A Zn atom (bonded to 4 O; 3.74 Å from the defect) at an O vacancy (charge 0; the missing O was bonded to 1 In and 2 Zn; nearest metals Zn at 1.4 Å, In at 1.7 Å, Zn at 1.8 Å, In at 3.2 Å and Zn at 3.5 Å) in melt-quenched amorphous InGaZnO$_4$ (quench rate 270 K/ps) was studied in LAK on r²SCAN geometries (remark: such values missed their lab check; a learned potential made the glass; the structure isn't a minimum in HSE06), where its quadrupole coupling C_Q of ⁶⁷Zn equals 22.4 MHz.

A Zn atom (bonded to 4 O at 1.98 to 2.13 Å) in a-In-Zn-O (cation ratio In:Zn = 1:3) (defect-free, quenched sample 4) was studied in r2SCAN (remark: such values missed their lab check; a learned potential made the glass), where its quadrupole coupling C_Q of ⁶⁷Zn equals -18.1 MHz and its field-gradient asymmetry η equals 0.66.

Within r²SCAN with semicore states, a Zn atom (bonded to 5 O at 1.98 to 2.45 Å) in amorphous oxide with a metal composition of In:Ga:Zn = 5:1:6 (defect-free, quenched sample 4) (remark: such values missed their lab check; a learned potential made the glass; the sign means little, as η is near 1) is found to have a quadrupole coupling C_Q of ⁶⁷Zn of -23.5 MHz.

A Zn atom (bonded to 4 O at 1.91 to 2.00 Å) in a-Ga-Zn-O (cation ratio Ga:Zn = 1:1) (defect-free, quenched sample 1) was studied in HSE06 on r²SCAN geometries (remark: such values missed their lab check; a learned potential made the glass), where its quadrupole coupling C_Q of ⁶⁷Zn equals 6.4 MHz.